HSE06 on r2SCAN geometries run on amorphous In-Ga-Zn oxide (In:Ga:Zn = 1:4:1), O atom (bonded to 2 In and 1 Zn; 3.17 Å from the defect) at an O vacancy (charge +2; the missing O was bonded to 1 In, 1 Ga and 1 Zn; nearest metals Ga at 2.4 Å, Zn at 2.6 Å, In at 2.6 Å, Ga at 2.8 Å and Ga at 2.9 Å) (remark: such values missed their lab check; a learned potential made the glass) finished: oxygen-17 quadrupolar coupling C_Q = 5.00 MHz
HSE06 on r2SCAN geometries run on a-Ga-Zn-O (cation ratio Ga:Zn = 5:1), O atom (bonded to 3 Ga and 1 Zn at 1.88 to 2.33 Å), defect-free quenched configuration #4 (remark: such values missed their lab check; a learned potential made the glass) finished: oxygen-17 quadrupolar coupling C_Q = 3.82 MHz
r2SCAN run on a-In-Ga-O (cation ratio In:Ga = 1:1), O atom (bonded to 2 In and 1 Ga at 1.80 to 2.16 Å), defect-free quenched configuration #5 (remark: such values missed their lab check; a learned potential made the glass) finished: oxygen-17 quadrupolar coupling C_Q = 5.30 MHz, quadrupole asymmetry parameter η = 0.61
r2SCAN run on amorphous In-Zn oxide (In:Zn = 1:1), O atom (bonded to 2 In and 2 Zn; 3.97 Å from the defect) at an O vacancy holding one H (charge +1; as H on metal; the missing O was bonded to 3 In and 1 Zn; nearest metals Zn at 1.8 Å, In at 2.2 Å, In at 2.3 Å, In at 2.8 Å and In at 2.9 Å) (remark: such values missed their lab check; a learned potential made the glass) finished: oxygen-17 quadrupolar coupling C_Q = 2.75 MHz, quadrupole asymmetry parameter η = 0.59
r2SCAN run on a-In-Ga-O (cation ratio In:Ga = 1:2), O atom (bonded to 3 Ga at 1.84 to 1.91 Å), defect-free quenched configuration #8 (remark: such values missed their lab check; a learned potential made the glass) finished: oxygen-17 quadrupolar coupling C_Q = 5.83 MHz, quadrupole asymmetry parameter η = 0.28
r2SCAN run on a-Ga-Zn-O (cation ratio Ga:Zn = 2:1), O atom (bonded to 1 Ga and 3 Zn at 1.84 to 2.10 Å), defect-free quenched configuration #6 (remark: such values missed their lab check; a learned potential made the glass) finished: oxygen-17 quadrupolar coupling C_Q = -2.64 MHz, quadrupole asymmetry parameter η = 0.16
LAK on r2SCAN geometries run on amorphous In-Zn oxide (In:Zn = 2:1), O atom (bonded to 1 In and 3 Zn; 3.53 Å from the defect) at an O vacancy (charge +2; the missing O was bonded to 2 In and 1 Zn; nearest metals In at 2.4 Å, Zn at 2.6 Å, In at 2.8 Å, In at 3.0 Å and In at 3.1 Å) (remark: such values missed their lab check; a learned potential made the glass) finished: oxygen-17 quadrupolar coupling C_Q = -1.28 MHz
LAK on r2SCAN geometries run on amorphous indium gallium zinc oxide with an atomic ratio of In:Ga:Zn = 4:1:1, O atom (bonded to 3 In and 1 Zn; 2.70 Å from the defect) at two interstitial H from a split H2 (charge 0; as one H on metal and a hydroxyl; the metals nearest to either H are In at 1.8 Å, In at 2.6 Å, In at 2.6 Å, In at 2.6 Å and In at 2.7 Å) (remark: such values missed their lab check; a learned potential made the glass) finished: oxygen-17 quadrupolar coupling C_Q = -3.17 MHz
HSE06 on r2SCAN geometries run on a-Ga-Zn-O (cation ratio Ga:Zn = 1:1), O atom (bonded to 2 Ga and 2 Zn; to 2 Ga and 1 Zn without the defect; 3.21 Å from the defect) at interstitial H (charge -1; as a hydroxyl; nearest metals Ga at 2.5 Å, Zn at 2.6 Å, Zn at 2.7 Å, Ga at 2.7 Å and Ga at 3.6 Å) (remark: such values missed their lab check; a learned potential made the glass; metals trap two of the electrons; includes a lasting rearrangement of the glass) finished: oxygen-17 quadrupolar coupling C_Q = 2.63 MHz
HSE06 on r2SCAN geometries run on a-In-Ga-O (cation ratio In:Ga = 3:1), O atom (bonded to 2 In and 1 Ga; to 3 In and 1 Ga without the defect; 2.76 Å from the defect) at an O vacancy (charge +2; the missing O was bonded to 2 In and 1 Ga; nearest metals Ga at 2.0 Å, In at 2.5 Å, In at 3.0 Å, In at 3.2 Å and Ga at 3.4 Å) (remark: such values missed their lab check; a learned potential made the glass; includes a lasting rearrangement of the glass; the sign means little, as η is near 1) finished: oxygen-17 quadrupolar coupling C_Q = 5.32 MHz
HSE06 on r2SCAN geometries run on amorphous In-Ga-Zn oxide (In:Ga:Zn = 2:1:3), O atom (of a hydroxyl; neighbours Zn at 2.10 Å (which has 4 O), In at 2.24 Å (6 O), In at 2.30 Å (6 O); H at 0.984 Å; 0.98 Å from the defect) at interstitial H (charge +1; as a hydroxyl; nearest metals Zn at 2.4 Å, Zn at 2.4 Å, In at 2.5 Å, In at 2.6 Å and In at 2.7 Å) (remark: such values missed their lab check; a learned potential made the glass) finished: oxygen-17 quadrupolar coupling C_Q = -5.42 MHz, quadrupole asymmetry parameter η = 0.59
r2SCAN run on amorphous indium gallium zinc oxide with an atomic ratio of In:Ga:Zn = 3:2:1, O atom (bonded to 1 In, 2 Ga and 1 Zn; 3.13 Å from the defect) at an O vacancy (charge 0; the missing O was bonded to 3 In and 1 Zn; nearest metals In at 1.9 Å, Zn at 1.9 Å, In at 2.1 Å, In at 3.2 Å and Zn at 3.5 Å) (remark: such values missed their lab check; a learned potential made the glass; it may ionize in a larger cell) finished: oxygen-17 quadrupolar coupling C_Q = 0.93 MHz, quadrupole asymmetry parameter η = 0.69
HSE06 on r2SCAN geometries run on a-In-Zn-O (cation ratio In:Zn = 5:1), O atom (bonded to 3 In; to 4 In without the defect; 2.77 Å from the defect) at an O vacancy (charge +2; the missing O was bonded to 4 In; nearest metals In at 2.4 Å, In at 2.4 Å, In at 2.6 Å, In at 2.7 Å and In at 3.6 Å) (remark: such values missed their lab check; a learned potential made the glass) finished: oxygen-17 quadrupolar coupling C_Q = -3.24 MHz
r2SCAN run on a-Ga2O3, O atom (bonded to 3 Ga; 2.92 Å from the defect) at an O vacancy holding one H (charge -1; as H on metal; the missing O was bonded to 3 Ga; nearest metals Ga at 1.6 Å, Ga at 1.9 Å, Ga at 2.1 Å, Ga at 3.2 Å and Ga at 3.4 Å) (remark: such values missed their lab check; a learned potential made the glass; metals trap two of the electrons) finished: oxygen-17 quadrupolar coupling C_Q = 5.09 MHz, quadrupole asymmetry parameter η = 0.88
LAK on r2SCAN geometries run on amorphous indium gallium zinc oxide with an atomic ratio of In:Ga:Zn = 3:1:1, O atom (neighbours In at 2.01 Å (which has 4 O), In at 2.14 Å (5 O), In at 2.24 Å (6 O); 2.52 Å from the defect) at an O vacancy (charge 0; the missing O was bonded to 2 In and 1 Ga; nearest metals In at 1.6 Å, Ga at 1.7 Å, In at 2.2 Å, In at 3.1 Å and Zn at 3.5 Å) (remark: such values missed their lab check; a learned potential made the glass; the sign means little, as η is near 1) finished: oxygen-17 quadrupolar coupling C_Q = 2.67 MHz, quadrupole asymmetry parameter η = 0.99
LAK on r2SCAN geometries run on a-Ga-Zn-O (cation ratio Ga:Zn = 1:5), O atom (bonded to 4 Zn; 1.88 Å from the defect) at an O vacancy (charge +2; the missing O was bonded to 4 Zn; nearest metals Zn at 1.6 Å, Zn at 1.9 Å, Zn at 2.2 Å, Zn at 2.5 Å and Zn at 3.1 Å) (remark: such values missed their lab check; a learned potential made the glass; includes a lasting rearrangement of the glass) finished: oxygen-17 quadrupolar coupling C_Q = 3.05 MHz
LAK on r2SCAN geometries run on amorphous In-Ga-Zn oxide (In:Ga:Zn = 1:3:6), O atom (bonded to 1 In, 1 Ga and 1 Zn; 2.74 Å from the defect) at an O vacancy holding two H (charge +2; as one H on metal and a hydroxyl; the missing O was bonded to 1 Ga and 3 Zn; nearest metals Ga at 1.6 Å, Zn at 2.1 Å, Zn at 2.1 Å, Zn at 2.6 Å and In at 3.4 Å) (remark: such values missed their lab check; a learned potential made the glass) finished: oxygen-17 quadrupolar coupling C_Q = 4.77 MHz
HSE06 on r2SCAN geometries run on a-In-Zn-O (cation ratio In:Zn = 1:3), O atom (bonded to 1 In and 4 Zn at 2.02 to 2.19 Å), defect-free quenched configuration #5 (remark: such values missed their lab check; a learned potential made the glass) finished: oxygen-17 quadrupolar coupling C_Q = -3.10 MHz
HSE06 on r2SCAN geometries run on a-In-Zn-O (cation ratio In:Zn = 1:5), O atom (bonded to 4 Zn; 3.99 Å from the defect) at interstitial H (charge -1; as a hydroxyl; nearest metals Zn at 2.4 Å, Zn at 2.6 Å, Zn at 2.7 Å, Zn at 2.9 Å and Zn at 3.0 Å) (remark: such values missed their lab check; a learned potential made the glass; it may ionize in a larger cell; metals trap two of the electrons, and in HSE06 such forms are almost never as stable as charge +1) finished: oxygen-17 quadrupolar coupling C_Q = -1.92 MHz
r2SCAN run on a-Ga-Zn-O (cation ratio Ga:Zn = 1:2), O atom (bonded to 1 Ga and 2 Zn; 3.10 Å from the defect) at an O vacancy holding two H (charge 0; as two H on metals; the missing O was bonded to 1 Ga and 3 Zn; nearest metals Ga at 1.7 Å, Zn at 2.2 Å, Zn at 2.4 Å, Zn at 2.5 Å and Zn at 3.3 Å) (remark: such values missed their lab check; a learned potential made the glass; includes a lasting rearrangement of the glass) finished: oxygen-17 quadrupolar coupling C_Q = 4.45 MHz, quadrupole asymmetry parameter η = 0.70
r2SCAN run on amorphous indium gallium zinc oxide with an atomic ratio of In:Ga:Zn = 2:1:2, O atom (bonded to 2 In and 1 Ga; 3.47 Å from the defect) at an O vacancy holding one H (charge +1; as H on metal; the missing O was bonded to 1 In, 1 Ga and 1 Zn; nearest metals Ga at 1.7 Å, In at 2.3 Å, Zn at 2.4 Å, In at 3.3 Å and Zn at 3.3 Å) (remark: such values missed their lab check; a learned potential made the glass) finished: oxygen-17 quadrupolar coupling C_Q = 4.62 MHz, quadrupole asymmetry parameter η = 0.80
HSE06 on r2SCAN geometries run on a-In-Ga-O (cation ratio In:Ga = 1:5), O atom (bonded to 3 Ga; 3.47 Å from the defect) at interstitial H (charge -1; as a hydroxyl; nearest metals Ga at 2.4 Å, Ga at 2.7 Å, In at 2.7 Å, Ga at 2.8 Å and In at 3.2 Å) (remark: such values missed their lab check; a learned potential made the glass; it may ionize in a larger cell; metals trap two of the electrons, and in HSE06 such forms are almost never as stable as charge +1) finished: oxygen-17 quadrupolar coupling C_Q = 6.58 MHz
LAK on r2SCAN geometries run on a-In-Zn-O (cation ratio In:Zn = 1:2), O atom (neighbours Zn at 1.97 Å (which has 4 O), Zn at 2.03 Å (4 O), In at 2.11 Å (5 O), In at 2.31 Å (6 O); 2.23 Å from the defect) at an O vacancy (charge +2; the missing O was bonded to 2 In and 2 Zn; nearest metals Zn at 1.7 Å, In at 2.2 Å, In at 2.3 Å, Zn at 2.9 Å and Zn at 3.2 Å) (remark: such values missed their lab check; a learned potential made the glass) finished: oxygen-17 quadrupolar coupling C_Q = 1.89 MHz, quadrupole asymmetry parameter η = 0.86
HSE06 on r2SCAN geometries run on amorphous indium gallium zinc oxide with an atomic ratio of In:Ga:Zn = 1:3:2, O atom (bonded to 1 In and 2 Ga; 2.81 Å from the defect) at an O vacancy holding one H (charge +1; as H on metal; the missing O was bonded to 3 Ga; nearest metals Ga at 1.8 Å, Ga at 1.8 Å, Ga at 3.3 Å, Ga at 3.4 Å and Ga at 3.4 Å) (remark: such values missed their lab check; a learned potential made the glass) finished: oxygen-17 quadrupolar coupling C_Q = 5.48 MHz
LAK on r2SCAN geometries run on amorphous indium gallium zinc oxide with an atomic ratio of In:Ga:Zn = 5:1:3, O atom (bonded to 2 In and 2 Zn; 2.53 Å from the defect) at interstitial H (charge -1; as H on metal; nearest metals Zn at 1.7 Å, In at 1.9 Å, Zn at 2.5 Å, Ga at 2.9 Å and In at 3.2 Å) (remark: such values missed their lab check; a learned potential made the glass; usually not the lowest form at this charge) finished: oxygen-17 quadrupolar coupling C_Q = 3.67 MHz
HSE06 on r2SCAN geometries run on amorphous indium gallium zinc oxide with an atomic ratio of In:Ga:Zn = 2:3:1, O atom (bonded to 2 In and 2 Ga; 3.56 Å from the defect) at interstitial H (charge -1; as H on metal; nearest metals Ga at 1.7 Å, In at 1.9 Å, Ga at 2.8 Å, Ga at 3.0 Å and Ga at 3.0 Å) (remark: such values missed their lab check; a learned potential made the glass; usually not the lowest form at this charge) finished: oxygen-17 quadrupolar coupling C_Q = 3.34 MHz
HSE06 on r2SCAN geometries run on a-In-Ga-O (cation ratio In:Ga = 2:1), O atom (bonded to 2 In and 2 Ga; 3.32 Å from the defect) at an O vacancy (charge +2; the missing O was bonded to 2 In and 1 Ga; nearest metals Ga at 2.6 Å, In at 2.6 Å, In at 2.8 Å, In at 3.2 Å and In at 3.4 Å) (remark: such values missed their lab check; a learned potential made the glass; includes a lasting rearrangement of the glass) finished: oxygen-17 quadrupolar coupling C_Q = -2.26 MHz
r2SCAN run on a-In2O3, O atom (bonded to 3 In; 3.60 Å from the defect) at an O vacancy (charge +2; the missing O was bonded to 4 In; nearest metals In at 2.3 Å, In at 2.5 Å, In at 2.5 Å, In at 2.7 Å and In at 3.7 Å) (remark: such values missed their lab check; a learned potential made the glass) finished: oxygen-17 quadrupolar coupling C_Q = 4.02 MHz, quadrupole asymmetry parameter η = 0.62
LAK on r2SCAN geometries run on amorphous indium gallium zinc oxide with an atomic ratio of In:Ga:Zn = 10:1:1, O atom (bonded to 3 In; to 3 In and 1 Zn without the defect; 2.15 Å from the defect) at an O vacancy with one H 3.6 Å away (charge -1; as H on metal; the missing O was bonded to 3 In and 1 Zn; the metals nearest to the vacant site are In at 1.7 Å, In at 2.0 Å, In at 2.3 Å, In at 3.5 Å and In at 3.9 Å) (remark: such values missed their lab check; a learned potential made the glass; it may ionize in a larger cell; metals trap two of the electrons, and in HSE06 such forms are almost never as stable as charge +1) finished: oxygen-17 quadrupolar coupling C_Q = 4.50 MHz
LAK on r2SCAN geometries run on amorphous indium gallium zinc oxide with an atomic ratio of In:Ga:Zn = 1:2:1, O atom (bonded to 3 Ga; 2.61 Å from the defect) at interstitial H (charge -1; as a hydroxyl; nearest metals In at 2.7 Å, In at 2.9 Å, Ga at 3.1 Å, Ga at 3.2 Å and In at 3.2 Å) (remark: such values missed their lab check; a learned potential made the glass; metals trap two of the electrons, and in HSE06 such forms are almost never as stable as charge +1; includes a lasting rearrangement of the glass) finished: oxygen-17 quadrupolar coupling C_Q = 5.10 MHz
HSE06 on r2SCAN geometries run on amorphous indium gallium zinc oxide with an atomic ratio of In:Ga:Zn = 1:1:2, O atom (neighbours Ga at 1.79 Å (which has 4 O), Zn at 1.97 Å (4 O), In at 2.06 Å (5 O); 2.7 Å from the defect) at an O vacancy (charge +2; the missing O was bonded to 2 Ga and 1 Zn; nearest metals Zn at 2.6 Å, Ga at 2.9 Å, Ga at 3.0 Å, Zn at 3.1 Å and Zn at 3.2 Å) (remark: such values missed their lab check; a learned potential made the glass; includes a lasting rearrangement of the glass) finished: oxygen-17 quadrupolar coupling C_Q = 4.78 MHz, quadrupole asymmetry parameter η = 0.27